Calculated properties

Compound & Space group & System & measured & Method & Remark & Result \\
\hline
Co2Ni2SiGe3 & P1 & 2 + 2 superlattice & - & MACE-MPA-0 (machine-learned potential) & - & bulk modulus 150 GPa \\
Zr2NiPtGe2 & P-4m2 & 3 + 3 superlattice & - & DFT-PBE & doubtful: it includes the strain energy of another functional's geometry & formation enthalpy -0.84 eV/atom \\
ordered Hf$_{0.25}$Zr$_{0.25}$Ti$_{0.5}$Si & Pm & superlattice, 1/1 stacking & - & DFT-r2SCAN & - & avg. distance from Zr to its 7 NNs 2.724 Å; avg. distance from Hf to its 7 NNs 2.713 Å \\
ordered MoSTe$_{0.5}$Se$_{0.5}$ & R3m & superlattice, 1/1 stacking & - & r2SCAN+rVV10 & - & reciprocal of the direction-averaged inverse hole effective mass 0.981 m_e; Voigt–Reuss–Hill shear modulus 34.77 GPa; E$_{VRH}$ 85.48 GPa; elastic stiffness coefficient c$_{11}$ 192.7 GPa; elastic stiffness coefficient c$_{12}$ 47.82 GPa; elastic stiffness coefficient c$_{13}$ 14.82 GPa \\
WS$_2$ & - & two-dimensional crystal, parallel-stacked bilayer, S on top of S & - & DFT-HSE06 & - & ionisation energy 6.07 eV \\
InBAl$_2$Sb$_2$AsP & Pmm2 & superlattice, 1/1 stacking & - & PBE+D3 & - & mean density of states in a window of roughly ±0.4 eV centred on E$_F$ 0.062 states/eV per atom \\
WFe & Pm$\bar{3}$m & superlattice, 1/1 stacking & - & PET-OMat-S (machine-learned potential) & - & formation enthalpy 0.17 eV/atom \\
ordered In$_{0.75}$Ga$_{0.25}$Te$_{0.25}$Se$_{0.25}$S$_{0.5}$ & P3m1 & superlattice, 2/2 stacking & - & r2SCAN+D3(BJ) & - & electron band mass 0.16 m_e \\
Nb$_4$Ta$_2$C$_3$N$_3$ & Pc & superlattice, 2/2 stacking & - & DFT-PBE & - & formation enthalpy -0.72 eV/atom \\
Ti4CN & I-4m2 & - & - & DFT-r2SCAN & doubtful: it includes the strain energy of another functional's geometry & formation enthalpy -1.10 eV/atom \\
zinc-blende GaAs & - & - & shear modulus 48.8 GPa (zincblende, isotropic polycrystal average), Young's modulus 117 GPa, C11 118.1 GPa (zincblende, single crystal, pure), C12 53.76 GPa (300 K), C44 59.2 GPa (cubic, single crystal), Poisson's ratio 0.25 & DFT-PBE & - & Voigt–Reuss–Hill shear modulus 40.58 GPa; E$_{VRH}$ 99.63 GPa; elastic stiffness coefficient c$_{11}$ 99.35 GPa; elastic stiffness coefficient c$_{12}$ 41.68 GPa; elastic stiffness coefficient c$_{44}$ 51.03 GPa; Voigt-Reuss-Hill Poisson ratio ν$_{VRH}$ 0.227 \\
BiSnSbTe$_4$ & - & two-dimensional crystal, parallel bilayer, Te-on-Bi stacking & - & WC & doubtful & ionisation energy 4.93 eV \\
PbBr$_2$ & - & two-dimensional crystal & - & HSE06@PBE & - & calculated direct band gap 4.029 eV \\
ordered Cd$_{0.5}$Zn$_{0.5}$O & Pmc2$_1$ & - & - & DFT-PBEsol & - & formation enthalpy -1.25 eV/atom \\
GaSe & - & two-dimensional crystal, bilayer, parallel stacking, Se above a hollow site & - & DFT (LDA) & - & electron affinity χ 4.37 eV \\
ordered Hf$_{0.5}$Ti$_{0.5}$NbN$_2$ & P2/m & - & - & LAK & - & mean density of states in a window of roughly ±0.4 eV centred on E$_F$ 0.394 states/eV per atom \\